Computed values

At the HSE06 level, the (001) surface of CrSi2 (Fddd) (10.5 Å film) (remark: doubtful) shows a calculated electronic band gap of 0.00 eV. As measured, bulk CrSi2 (C40, P6222) has a band gap of 0.35 eV (single crystal).
According to LDA, the (100) surface of Mg4Sn3 (Immm) (8.1 Å film) has a calculated electronic band gap of 0.00 eV.
At the r2SCAN+SOC level, the (010) surface of Hf2ZrTiN2 (Amm2) (3.7 Å film) shows a calculated electronic band gap of 0.00 eV.
According to HSE06, the Cu4Zn4Al (110) surface (I4/mmm) (11.0 Å thick) has a calculated electronic band gap of 0.00 eV.